1. MgO (space group P42/mnm): GGA-PBEsol shear modulus (Hill average) 36.37 GPa, Young's modulus (Hill average) 98.38 GPa, elastic constant C11 122.3 GPa, elastic constant C12 96.25 GPa, elastic constant C13 96.17 GPa [observed: MgO (cubic, Fm-3m): Young's modulus = 320 GPa; MgO (periclase, Fm-3m): shear modulus = 129.4 GPa (298 K, Voigt-Reuss-Hill average)]
2. Hg<sub>3</sub>S<sub>2</sub>Te (space group P3m1, no. 156): Stillinger-Weber (force field) shear modulus (Hill average) 17.56 GPa, Young's modulus (Hill average) 47.69 GPa, elastic constant C11 77.14 GPa, elastic constant C12 43.34 GPa, elastic constant C13 43.02 GPa, elastic constant C33 90.27 GPa
3. ordered Al<sub>0.5</sub>Ga<sub>0.5</sub>As (space group Pmn2<sub>1</sub>, no. 31): PET-OMat-S (machine-learned potential) shear modulus (Hill average) 39.46 GPa, Young's modulus (Hill average) 97.95 GPa
4. Sc2GaAlO6 (space group R3): MACE-MPA-0 (machine-learned potential) shear modulus (Hill average) 87.38 GPa, Young's modulus (Hill average) 224.7 GPa, elastic constant C11 336.1 GPa, elastic constant C12 156.0 GPa, elastic constant C13 97.02 GPa, elastic constant C33 240.9 GPa
5. Hg5SSe3Te (space group Imm2): Stillinger-Weber (force field) shear modulus (Hill average) 17.76 GPa, Young's modulus (Hill average) 47.76 GPa, Poisson's ratio (Hill average) 0.345, longitudinal speed of sound in a polycrystal 3.034 km/s, transverse speed of sound in a polycrystal 1.476 km/s, elastic Debye temperature 161.6 K
6. Al5NP3As (space group Imm2): PET-OMat-S (machine-learned potential) shear modulus (Hill average) 49.01 GPa, Young's modulus (Hill average) 124.4 GPa, Poisson's ratio (Hill average) 0.269, Vickers hardness (empirical estimate) 7.400 GPa, longitudinal speed of sound in a polycrystal 7.434 km/s, transverse speed of sound in a polycrystal 4.177 km/s
7. Hf3ZrS6Se2 (space group Pm): PET-MAD-S 1.6+D3(BJ) (machine-learned potential) shear modulus (Hill average) 23.21 GPa, Young's modulus (Hill average) 57.13 GPa
8. RbPF6 (space group R-3): SevenNet-l3i5 (machine-learned potential) shear modulus (Hill average) 5.10 GPa, Young's modulus (Hill average) 13.63 GPa, elastic constant C11 21.35 GPa, elastic constant C12 8.98 GPa, elastic constant C13 8.32 GPa, elastic constant C33 33.56 GPa
9. cubic CaTiO3 (space group Pm-3m): rigid-ion Morse (force field) shear modulus (Hill average) 105.1 GPa, Young's modulus (Hill average) 263.4 GPa, elastic constant C11 290.4 GPa, elastic constant C12 121.8 GPa, elastic constant C44 121.7 GPa, Poisson's ratio (Hill average) 0.253 [observed: CaTiO3 (perovskite, Pnma): shear modulus = 104 GPa, Poisson's ratio = 0.25]
10. ordered Ti<sub>0.5</sub>Hf<sub>0.5</sub>S<sub>2</sub> (space group P3m1, no. 156): PET-OMAD-S+D3(BJ) (machine-learned potential) shear modulus (Hill average) 28.04 GPa, Young's modulus (Hill average) 70.27 GPa, elastic constant C11 135.3 GPa, elastic constant C12 29.29 GPa, elastic constant C13 16.37 GPa, elastic constant C33 63.93 GPa
11. AlNO<sub>4</sub> (space group P3<sub>2</sub>21, no. 154): GGA-PBEsol shear modulus (Hill average) 36.59 GPa, Young's modulus (Hill average) 94.83 GPa, energy relative to the P3121 structure -0.01 meV/atom, Poisson's ratio (Hill average) 0.296, longitudinal speed of sound in a polycrystal 6.532 km/s
12. MgGePb<sub>2</sub>N<sub>4</sub> (space group I-4, no. 82): PET-MAD-S 1.6 (machine-learned potential) shear modulus (Hill average) 23.51 GPa, Young's modulus (Hill average) 65.53 GPa, elastic constant C11 183.9 GPa, elastic constant C12 91.30 GPa, elastic constant C13 99.30 GPa, elastic constant C33 91.94 GPa
13. BAlSb<sub>2</sub> (space group R3m, no. 160): DFT-LDA shear modulus (Hill average) 44.92 GPa, Young's modulus (Hill average) 111.2 GPa, elastic constant C11 126.1 GPa, elastic constant C12 34.45 GPa, elastic constant C13 36.96 GPa, elastic constant C33 172.8 GPa
14. ReFePdNi<sub>5</sub> (space group P4/mmm, no. 123): MACE-MPA-0 (machine-learned potential) shear modulus (Hill average) 90.46 GPa, Young's modulus (Hill average) 236.4 GPa, elastic constant C11 281.7 GPa, elastic constant C12 175.0 GPa, elastic constant C13 158.2 GPa, elastic constant C33 288.3 GPa
15. Ga2AlNSb2 (space group I-4m2): PET-MAD-S 1.6 (machine-learned potential) shear modulus (Hill average) 24.12 GPa, Young's modulus (Hill average) 64.74 GPa, elastic constant C11 86.96 GPa, elastic constant C12 59.04 GPa, elastic constant C13 55.99 GPa, elastic constant C33 100.3 GPa
16. ordered CdTe<sub>0.75</sub>Se<sub>0.25</sub> (space group P-43m, no. 215): PET-OMat-S+D3(BJ) (machine-learned potential) shear modulus (Hill average) 11.97 GPa, Young's modulus (Hill average) 32.83 GPa, elastic constant C11 51.75 GPa, elastic constant C12 38.25 GPa, elastic constant C44 17.55 GPa, Poisson's ratio (Hill average) 0.372